First-principles data

Zr2OsPd2Tl2 (space group I4/mmm) by r2SCAN meta-GGA → net spin moment 0.00 μ_B/atom
lithium gallium oxide (space group Pmc21) by r2SCAN+rVV10 → net spin moment 0.00 μ_B/atom
CuMn15Se15I (space group Cm) by HSE06 hybrid DFT → net spin moment 0.00 μ_B/atom
KAcS2 (space group R-3m) by r2SCAN meta-GGA → net spin moment 0.00 μ_B/atom
AgZn3Pd(PO4)3 (space group C2/c) by r2SCAN+rVV10 → net spin moment 0.00 μ_B/atom
Sc4In2O (space group I4/mmm) by r2SCAN meta-GGA → net spin moment 0.00 μ_B/atom
Ag3Si8H8I3 (space group P321) by r2SCAN meta-GGA → net spin moment 0.00 μ_B/atom
Zn2Be2Se3S (space group Pmn21) by r2SCAN meta-GGA → net spin moment 0.00 μ_B/atom
Cs2MgHfS4 (space group Fddd) by r2SCAN+rVV10 → net spin moment 0.00 μ_B/atom
Co2NbAl (space group P4/mmm) by r2SCAN meta-GGA → net spin moment 0.00 μ_B/atom; vs observed: Co2NbAl (Fm-3m): saturation moment per atom 0.338 μB (at 4.2 or 5 K)
Ba32OTe31 (space group R3m) by r2SCAN+rVV10 → net spin moment 0.00 μ_B/atom
Ba8ZrTi7O24 (space group I4mm) by r2SCAN meta-GGA → net spin moment 0.00 μ_B/atom
CaScBO4 (space group Pnma) by r2SCAN meta-GGA → net spin moment 0.00 μ_B/atom
InZr2AsS2 (space group P-3m1) by r2SCAN meta-GGA → net spin moment 0.00 μ_B/atom
Ti18Al5Sn7N9 (space group Cm) by r2SCAN meta-GGA → net spin moment 0.00 μ_B/atom
Ti2CuHg2 (space group I4/mmm) by r2SCAN+rVV10 → net spin moment 0.48 μ_B/atom
KCuHfTe3 (space group Cmcm) by r2SCAN+rVV10 → net spin moment 0.00 μ_B/atom
Ta5Cu3 (space group I4/mcm) by r2SCAN meta-GGA → net spin moment 0.00 μ_B/atom
Li4YbMg4 (space group I4/mmm) by r2SCAN meta-GGA → net spin moment 0.00 μ_B/atom
Cs2Cu2ThS4 (space group C2/m) by HSE06 hybrid DFT → net spin moment 0.00 μ_B/atom
CoTe3 (space group P21/c) by r2SCAN+rVV10 → net spin moment 0.10 μ_B/atom
platinum digermanide (space group Cmce) by r2SCAN meta-GGA → net spin moment 0.00 μ_B/atom
YRhO3 (space group Cmcm) by r2SCAN meta-GGA → net spin moment 0.00 μ_B/atom
Li2MgAl2S5 (space group P21) by r2SCAN meta-GGA → net spin moment 0.00 μ_B/atom